DFT results

compound	space group	system	functional	remark	result
hexagonal Cu-Sn compound Cu$_{3}$Sn	P6$_{3}$/mmc, #194	-	WC	-	N(E) within ~0.2 eV of E$_{F}$ 0.258 states/eV per atom
Li2Mg4CoAu	R-3m	-	GGA-PBEsol	-	N(E) within ~0.2 eV of E$_{F}$ 0.529 states/eV per atom
(11-20)-oriented hexagonal Mn-Co compound MnCo surface	P-6m2, #187	4.9 Å film	GGA-PBE	doubtful	N(E) within ~0.2 eV of E$_{F}$ 1.990 states/eV per atom
(0 0 1)-oriented orthorhombic nickel germanide surface	-	8.6 Å film	GGA-PBEsol	-	N(E) within ~0.2 eV of E$_{F}$ 0.491 states/eV per atom
tetragonal Ge1 Ir1 Ru1 Si1	P4mm, #99	-	AM05	-	N(E) within ~0.2 eV of E$_{F}$ 0.466 states/eV per atom
Ge1 Si1 W1	-	slab model of the (100) surface, about 8 Å thick, with Sn for the outermost Ge	GGA-PBEsol	-	N(E) within ~0.2 eV of E$_{F}$ 0.532 states/eV per atom
(11-20)-oriented rhombohedral C1 N1 Ta1 Ti1 surface	R3m, #160	7.7 Å film	r²SCAN	-	N(E) within ~0.2 eV of E$_{F}$ 0.363 states/eV per atom
(1 0 0)-oriented tetragonal Nb-Ni-Al compound NbNiAl$_{2}$ surface	I-4m2, #119	7.5 Å film	GGA-PBEsol	-	N(E) within ~0.2 eV of E$_{F}$ 0.893 states/eV per atom
CoPd2Ni	Pmmm	(110) surface, 6.4 Å film	GGA-PBEsol	-	N(E) within ~0.2 eV of E$_{F}$ 1.417 states/eV per atom; spin polarization P close to the Fermi level -75.81 %
Ru	-	(10-10) film, about 12 Å thick, with Ir for the outermost Ru	PW91	-	N(E) within ~0.2 eV of E$_{F}$ 1.086 states/eV per atom
monoclinic Mo1 Re1 S3 Se1	Pm, #6	freestanding sheet, 2 layers	LDA	-	N(E) within ~0.2 eV of E$_{F}$ 0.539 states/eV per atom
RhPd2	P-3m1	(0001) surface, 6.7 Å film	LDA	-	N(E) within ~0.2 eV of E$_{F}$ 2.155 states/eV per atom